Ti3Al (Pmmn), (100) surface, 9.2 Å film | BLYP | calculated bandgap energy: 0.00 eV; vs measured: bulk Ti3Al (P63/mmc): band gap = 0 eV (metallic, no gap)
PtCu5 (No. 10) | MEAM (force field) | Hill-averaged shear modulus GH: 48.44 GPa | isotropic Young's modulus in the Voigt–Reuss–Hill (VRH) scheme: 131.7 GPa | ν (Hill average): 0.359 | polycrystalline longitudinal sound velocity: 4.400 km s⁻¹ | polycrystalline shear wave velocity: 2.064 km s⁻¹ | Debye temperature derived from elastic moduli: 298.2 K
Y3Rh8Ga (Cm), neutral Rh vacancy (site 1 of 4), 36-atom cell | SG4 | DOS near EF (about ±0.4 eV): 0.889 states/eV per atom
MgPt9Al2 (No. 123), point defect Mg_Pt^× (site 2 of 4), 48 atoms per supercell, pure elements as reference | DFT-r2SCAN | E_form: -1.05 eV
InGaAlP3 (Cc), (010) surface, 11.9 Å film | HISS | calculated bandgap energy: 2.27 eV
cesium metavanadate (No. 57), (0 1 0)-oriented surface, t_film = 12.1 Å | PET-OMat-S+D3(BJ) (machine-learned potential) | surface energy σ: 0.25 J m-2
Au6Si (No. 123), point defect V_Au^× (site 2 of 3), in the silicon-rich limit, using a cell of 28 atoms | DFT-PBEsol | E_form: 0.52 eV
Ti2V2GeSi (No. 99), point defect W_V, 1/8 substitution | HSE12s | DOS near EF (about ±0.4 eV): 0.415 states/eV per atom